r2SCAN+rVV10//rev-vdW-DF2 predicts that Ru–C$_{2}$H$_{5}$ bond cleavage in adsorbed Ru(C$_{2}$H$_{5}$), giving Ru* + C$_{2}$H$_{5}$*, on Ru(10-11) (remark: the same calculation in rev-vdW-DF2 missed its lab check; an earlier saddle may be higher) has an E$_{TS}$ − E$_{IS}$, with the adsorbed reactant as initial state of 0.55 eV. r²SCAN gives wurtzite AlN with Zn on 12.5% of the cation sites and Si on 12.5% of the cation sites (stress-free, one quasi-random Al36Zn6Si6N48 cell, single domain) (remark: not checked against measurements) an elastic stiffness constant C$_{11}$ of 388 GPa, an elastic stiffness constant C$_{12}$ of 135 GPa, an elastic stiffness constant C$_{13}$ of 104 GPa, an elastic stiffness constant C$_{33}$ of 381 GPa and an elastic stiffness constant C$_{44}$ of 113 GPa. r2SCAN+rVV10 with spin–orbit coupling predicts that free-standing GaSe monolayer with Se at the Ga site (remark: such values missed their lab check) has a (1-/2-) CTL above the VBM of 2.54 eV, a (1-/2-) CTL below the CBM of 0.03 eV and a CTL (-1/-2) w.r.t. vacuum of -3.52 eV. PBE0-D3(BJ) predicts that the gas-phase reaction Mo(NEtMe)6 + NH3 → Mo(NH2)(NEtMe)5 + HNEtMe (remark: not checked against measurements) has a ΔH_298K for the reaction of -1.3 kJ/mol and a molar reaction entropy Δ_rS_m at 298 K and 1 bar of 55 J/(mol K).